Simulation summary

- CsTlGeBr2Cl2 [I4mm]: r²SCAN+rVV10 formation energy -1.29 eV per atom
- Cu5RhBr12 [C2/m]: r²SCAN+U+rVV10 formation energy -0.47 eV per atom